formula & space group & system & functional & remark & magnetic moment [μB per atom] \\
\hline
Al3PtMn2 & P4/mmm, #123 & - & hybrid DFT (HSE06) & - & 1.07 \\
Ca2CrSbO6 & P21/c & (010) surface, 8.3 Å film & WC & - & 0.17 \\
MnSbTe & P3m1 & sheet, 3 layers & r2SCAN+rVV10 & - & 0.98 \\
Co2MnTa(110) & Fm-3m, #225 & 6.2 Å thin film & r2SCAN+rVV10 & - & 1.25 \\
CuGeO3 (copper germanate) & P21/c, #14 & (010) surface, 13.5 Å thin film & hybrid DFT (HSE06) & doubtful: two programs disagree under PBEsol & 0.20 \\
GaNiRhMn(110) & F-43m, #216 & 8.3 Å thin film & HSE03 & - & 1.31 \\
EuFCl(100) & P4/nmm, #129 & 6.0 Å thin film & HSEsol & - & 2.33 \\
Pt3Ni2Au & P4/mmm & (110) surface, 7.7 Å film & DFT-LDA & - & 0.37 \\
CuPt4Co3(110) & P4/mmm, #123 & 9.5 Å thin film & DFT (r2SCAN) & - & 0.96 \\
VLaN2(10-10) & P3121, #152 & 6.4 Å thin film & DFT (PBEsol) & - & 0.19 \\
V2Au3 & P4/nmm & - & DFT (PBEsol) & doubtful: the cells may be in different spin or electronic states, so their differences needn't come from the stated change & 0.17 \\
LiMgPdSn-type CoFeCrGe(110) & - & 8.0 Å thin film & BEEF-vdW & doubtful & 0.44 \\